According to DFT (PBEsol), Ti diffusion along the Σ5 (001) twist grain boundary in fcc Rh (remark: the same calculation in r2SCAN missed its lab check; may depend on the cell's width) has an energy of the segregated solute minus that at its most stable site in bulk Rh of -0.16 eV.